Simulation summary

Task: estimate the RPBE//rev-vdW-DF2 result for the reaction MoCp2Cl2* + O* → Mo(cyclo[CCHCHCHCH])CpCl2* + OH* on Mo(110) (remark: the path may rise further; the barrier may be far too high, as the path may not begin at the reactant's lowest pose; only an estimate, as no saddle converged; further bonds break past the saddle).
Answer: activation barrier from the separately adsorbed reactants 0.49 eV

Task: estimate the optB88-vdW//rev-vdW-DF2 result for the reaction CH2CHCHCH* + O* → CH2CHCHC* + OH* on Ru(10-11) (remark: the same calculation in rev-vdW-DF2 missed its lab check).
Answer: activation barrier from the separately adsorbed reactants 1.09 eV